Calculated properties

Formula  Space group  System  experiment  Method  Remark  Result
Cs4SSe  R-3m, rhombohedral  Te(S) center, 1 in 4  -  GGA-PBEsol  -  substitutional energy 0.24 eV
HfTaVSi6  P2, monoclinic  As(Si) center (next to 1 Hf, 5 Si, 1 Ta and 3 V), 1 in 24  -  SevenNet-0 (machine-learned potential)  -  substitutional energy 0.23 eV
TaPd9Sb2  P4/mmm  neutral Sb vacancy, 24-atom cell  -  r2SCAN meta-GGA  -  density of states N(E) averaged over approximately EF ± 0.4 eV 0.411 states/eV per atom
PdGaAl  I4mm  (100) surface, 6.7 Å film  -  HSE06 hybrid DFT  -  calculated energy band gap 0.00 eV
BaSr3Ca4Bi4S2  Amm2, orthorhombic  -  -  HSE06 hybrid DFT  -  density 4.997 g cm⁻³; mean nearest-neighbour distance 2.982 Å; unit cell dimension a 7.420 Å; b lattice parameter 7.421 Å; unit-cell parameter c 17.63 Å; mean Sr NN distance 3.023 Å
La4CSe3  P2/c, monoclinic  (010) facet, 8.4 Å film  -  r2SCAN meta-GGA  -  electron work function 2.62 eV
Pt4PdZn5  P4/mmm, tetragonal  (110) facet, 8.0 Å film  -  HISS  -  calculated energy band gap 0.00 eV
CaAl2B2O7  R32  Cd substituting for Al, 1 in 8  -  TASK  -  net spin magnetization integrated over the cell 0.995 μ_B; maximum atom-resolved spin moment 0.470 μ_B
wurtzite boron nitride  -  Fe(B) center, 1 in 36  undoped BN (hexagonal, P63/mmc): band gap = 6.0 eV  DD-RSH-CAM  -  calculated widest band gap in the vicinity of the Fermi level 5.480 eV; calculated occupied-unoccupied gap 5.480 eV; net spin magnetization integrated over the cell 5 μ_B; maximum atom-resolved spin moment 3.960 μ_B
Ba2YCu4O8  Cmmm  Li substituting for Cu (site 1 of 2), 25% Li  -  HSE06 hybrid DFT  -  density of states N(E) averaged over approximately EF ± 0.4 eV 0.125 states/eV per atom
Cs3BAs2  C2/c, monoclinic  (110) facet, 6.7 Å film  -  EV93  -  EA 1.56 eV
FePtCu  Imm2, orthorhombic  neutral V(Cu) center, 27-atom cell, from the pure elements  -  SevenNet-l3i5 (machine-learned potential)  doubtful: it relaxed to a cell whose proportions differ from the given one's by over 8%  formation enthalpy 0.85 eV